DFT results

- bare W(110) vs. amorphous Si3N4, NH2 and NH densities 4.3 and 4.3 nm⁻², initial uptake of bis(diethylamino)silane after the inhibitor aniline (100 Pa; a layer with a one-molecule gap in each cell wherever it stays), partial pressure of the precursor: 10 Pa: transition-state theory on optB88-vdW//r2SCAN+rVV10 (no better than guessing on published processes) (remark: r2SCAN+rVV10 missed its lab check on sticking probabilities; first steps on ideal surfaces, not a film's selectivity; one patch of a glass that a learned potential made; the slab has a lower form; this approach missed its lab check on selectivity; uptake on W(110) may be too high) lg of the substrate-to-substrate uptake rate ratio, W(110) divided by Si3N4, T = 150 °C 11.4, lg of the substrate-to-substrate uptake rate ratio, W(110) divided by Si3N4, T = 250 °C 10.7, lg of the substrate-to-substrate uptake rate ratio, W(110) divided by Si3N4, T = 350 °C 10.1